We ran GLLB-SC on BaSiS3 [C2/m, monoclinic] and found that its electron effective mass is 0.77 electron masses.

When URuGa5 [P4/mmm] is calculated with DFT-r2SCAN (remark: not the ground state), the magnetic moment is 0.33 μB per atom.

When Fe3DyB2 [P6/mmm, hexagonal] (shear strain of +4.5% between the [11-20] and [0001] directions) is calculated with DFT-PBEsol, the density of states within about 0.2 eV of the Fermi level is 1.441 states/eV per atom, the spin polarisation near the Fermi level is -61.28 %, the largest spin moment on one atom is 4.788 μB, the energy relative to the unstrained cell is 9.727 meV/atom and the shear stress is 6.478 GPa.

We ran LC-ωPBE on SnMn2ZnO6 [R3, rhombohedral] (magnetic ordering: ferromagnetic) and found that its calculated band gap is 6.05 eV.

When ZnRh7 [Fm-3m] is calculated with DFT-r2SCAN (remark: doubtful), the density of states within about 0.2 eV of the Fermi level is 1.117 states/eV per atom.

We ran PBEsol+SOC on AmCl3 (americium trichloride) [P63/m, hexagonal] (remark: doubtful) and found that its density of states within about 0.2 eV of the Fermi level is 1.647 states/eV per atom.

We ran MACE-MPA-0 (machine-learned potential) on Al2PdIr2MnTi2 [P-4m2, tetragonal] and found that its elastic constant C44 is 104.5 GPa, its Poisson's ratio (Hill average) is 0.341, its longitudinal speed of sound in a polycrystal is 5.064 km/s, its transverse speed of sound in a polycrystal is 2.487 km/s and its elastic Debye temperature is 342.4 K.

We ran SCAN+rVV10 on plattnerite (lead(IV) oxide) ((110) biaxial strain, ε = +0.5%) and found that its energy relative to the unstrained cell is 0.421 meV/atom and its mean in-plane stress, positive in tension is 1.949 GPa.

We ran optPBE-vdW on C12H12F12 [P-1, triclinic] and found that its calculated band gap is 6.36 eV.

When InCdSbSe [R3m, rhombohedral] is calculated with DFT-PBEsol, the lattice constant a is 4.486 Å, the lattice constant c is 21.73 Å, the density is 5.629 g/cm³ and the mean distance to the nearest neighbour is 2.697 Å.

We ran rVV10 on TiZrS2Se2 [P-3m1] and found that its density of states within about 0.2 eV of the Fermi level is 0.298 states/eV per atom, its shear modulus (Hill average) is 23.29 GPa, its Young's modulus (Hill average) is 57.95 GPa, its elastic constant C11 is 109.9 GPa, its elastic constant C12 is 24.41 GPa and its elastic constant C13 is 14.29 GPa.

We ran r²SCAN+rVV10 on Pd2AuTl [P42/mmc] (at 4 GPa) and found that its density of states within about 0.4 eV of the Fermi level is 0.341 states/eV per atom.